Computed values

Formula	System	Method	Remark	Result
Al(acac) adsorbed on Rh(211)	acac: acetylacetonate	optB88-vdW//rev-vdW-DF2	the same calculation in rev-vdW-DF2 missed its lab check	formation energy (reference phases: Al(s), CH4(g), H2O(g), H2(g)) 0.47 eV
Ti(NH2)F3 adsorbed on N/Ti-terminated TiN(100)	-	optB88-vdW//rev-vdW-DF2	the same calculation in rev-vdW-DF2 missed its lab check	formation energy (reference phases: Ti(s), HF(g), NH3(g), H2(g)) -8.46 eV
NH2NH on Cp-precovered Mo(110) (1.7 Cp/nm²)	lateral cell area: 1.75 nm²	optB88-vdW//rev-vdW-DF2	the same calculation in rev-vdW-DF2 missed its lab check on clean surfaces	energy of formation from NH3(g) and H2(g) -0.16 eV
interstitial Cl in amorphous InGaZnO4 of low density (5.53 g/cm³)	at a site where it rests at charge -1 as a chloride ion, with Cl bonded to Zn at 2.24 Å, Zn at 2.36 Å, Fermi level at the conduction band minimum, against ½Cl2	DD-PBE0	a learned potential made the glass; not checked against measurements; one site in one model	E_f (q = -1) -1.79 eV
CH3NCCH* on Ru(10-11)	-	r2SCAN+rVV10//rev-vdW-DF2	the same calculation in rev-vdW-DF2 missed its lab check	formation energy E_f with respect to gaseous CH4, NH3 and H2 2.26 eV
Mo((CH3)3CN)2(N(CH3)2)(NH3) adsorbed on Mo/N-terminated β-Mo2N(001)	-	rev-vdW-DF2	this method missed its lab check; the program warned about an electronic state; some starts fell apart, so it may be short-lived	formation energy (reference phases: Mo(s), CH4(g), NH3(g), H2(g)) 3.49 eV
H adatom on the Ir(111) surface with an initial F areal density of 7.8 nm⁻²	lateral cell area: 1.03 nm²	rev-vdW-DF2	this method missed its lab check on clean surfaces	formation energy relative to H2(g) -0.46 eV; ΔΔE_ads vs. clean surface (positive = weaker binding) 0.04 eV
CH2NC(CH3)NCH on Ni-terminated delta-Ni2Si(100) (axes b < a < c)	-	optB88-vdW//rev-vdW-DF2	the same calculation in rev-vdW-DF2 missed its lab check	formation energy E_f with respect to gaseous CH4, NH3 and H2 5.00 eV